Calculated properties

IrAl (CsCl prototype), Σ5 (310)[001] symmetric tilt GB, W on Ir site, substituting for Ir 2.1 Å from the boundary plane, one solute atom per 0.85 nm² / r²SCAN (remark: not checked against measurements) / segregation energy from a substitutional site in bulk IrAl (negative if bound): 0.74 eV